According to DFT (LDA), CaGa2Bi2 [P63/mmc, No. 194] has a formation energy from the elements of -0.3 eV per atom.
At the SOGGA11 level, La4CoBiSb [Amm2, No. 38] (-1.5% uniaxial deformation along [100]) shows a theoretical energy gap of 0.0 eV.
According to DFT-PBEsol, Li2CrI4 [C2/m, No. 12] has an atomic volume of 29 A^3/atom.
At the r2SCAN+rVV10 level, B2NSb [P3m1, No. 156] shows a volumetric mass density of 4.714 g/cc, a nearest-neighbor distance averaged over all atoms of 2.054 Å, a cell parameter a of 2.734 Å, a c-axis length of 25.69 Å and a mean radius of the first coordination shell around the antimony site of 2.583 Å.
According to CHGNet 0.3.0 (machine-learned potential), HgZn3S4 [P3m1] (-1% biaxial strain in the (0001) plane) has an atomic volume of 22 A^3/atom.
At the MS-PBEl level, HfPdPtAl [F-43m, No. 216] shows an atomic volume of 16 A^3/atom.
At the rVV10 level, C46H26Br6N8O12 [P-1, No. 2] (under 3 GPa) shows a longest N bond length in the first coordination shell of 1.353 Å and a dilatation ΔV/V of -12.62 %.
At the vdW-DF3-opt2 level, a two-dimensional crystal of GaB3N2P2 (+2% in-plane uniaxial strain perpendicular to the shortest lattice vector) shows a theoretical energy gap of 1.6 eV.
At the OFR2 level, Fe3N2 [I4/mmm, No. 139] shows a magnetic moment of 1.2 μB per atom.
At the AM05 level, Ni5AgIn9 [P31m, No. 157] (remark: doubtful: it includes the strain energy of another functional's geometry) shows a formation energy from the elements of -0.1 eV per atom.
According to PET-OMat-S (machine-learned potential), Fe2CoPt3 [P2/m, No. 10] has a lowest zone-centre optic mode frequency (negative when imaginary) of 68.48 cm⁻¹.
According to DFT-r2SCAN, PbTiSe3 [Pm-3m] has a N(E) within ~0.2 eV of E_F of 0.388 states/eV per atom.
At the DFT-PBEsol level, Sc2ZrTiCo4 [P4/mmm, No. 123] (ε_biax = +3.6% in the (100) plane, all other strains zero) shows a N(E) within ~0.2 eV of E_F of 0.578 states/eV per atom, a spin polarization around the Fermi energy of 35.60 %, a largest local magnetic moment (spin contribution) of 0.819 Bohr magnetons, an elastic strain energy of 35.11 meV per atom and an average in-plane stress (tensile positive) of 10.16 GPa.
According to DFT-HSE06, Zn2GeO4 [R-3] (-2% uniaxial strain along [0001]) has a lowest zone-centre optic mode frequency (negative when imaginary) of 68.17 cm⁻¹.
At the r2SCAN+rVV10 level, HfMoSi [P-62m] shows a N(E) within ~0.2 eV of E_F of 0.975 states/eV per atom.
According to DFT-HSE06, BeZn2Se2Te [P3m1] (+0.75% biaxial strain in the (10-10) plane) has an atomic volume of 23 A^3/atom.
At the DFT-PBEsol level, SrCu2GeO4 [I-42m, No. 121] shows a theoretical energy gap of 0.0 eV.
At the DFT-PBEsol level, Pb2Hg3S2Te3 [Imm2, No. 44] (under 6 GPa) shows a N(E) within ~0.2 eV of E_F of 0.298 states/eV per atom.
At the DFT-r2SCAN level, Li2TlGaSe4 [I-42m] (+3% shear strain between [001] and [110]) shows a theoretical E_g^dir of 1.006 eV.
At the r2SCAN+rVV10 level, Sn6SSeTe4 [Cm, No. 8] (remark: doubtful: it includes the strain energy of another functional's geometry) shows a formation energy from the elements of -0.3 eV per atom.
According to SCAN+rVV10, Fe3Al [Fm-3m, No. 225] (+1% (111) biaxial strain) has a N(E) within ~0.2 eV of E_F of 0.940 states/eV per atom, an average electron speed at the Fermi level of 2.923 10⁵ m/s, a spin polarization around the Fermi energy of -62.76 % and a largest local magnetic moment (spin contribution) of 2.572 Bohr magnetons. Experimentally, unstrained Fe3Al (D03, Fm-3m) has an ordered moment of 1.46 μB (for Fe, Fe1 site).
At the TASK level, BaLa2Nb2O9 [I4/mmm, No. 139] shows a theoretical E_g^dir of 2.409 eV.
According to MACE-MPA-0 (machine-learned potential), Ag3AuZn2O8 [P-1] has an atomic volume of 12 A^3/atom.
At the DFT-PBEsol level, Fe2Co3Pt [P-3m1] shows a N(E) within ~0.2 eV of E_F of 0.874 states/eV per atom, a spin polarization around the Fermi energy of -51.41 % and a largest local magnetic moment (spin contribution) of 2.648 Bohr magnetons.